{"compound": "diamond cubic Si", "space_group": "Fd-3m", "system": "Al on Si's site next to a vacancy of Si, charge -2, spin 1/2, about C2h symmetry, nucleus: Si with 4 Si at 2.35 to 2.36 Å, 3.97 Å from the atom with the most spin, mean of 4 alike", "method": "PBEsol on HSE06 geometries", "remark": "the isotropic part lacks core polarization", "²⁹Si a_iso [MHz]": -6.38, "²⁹Si anisotropic hyperfine parameter b (with A∥ = a + 2b) [MHz]": -2.09}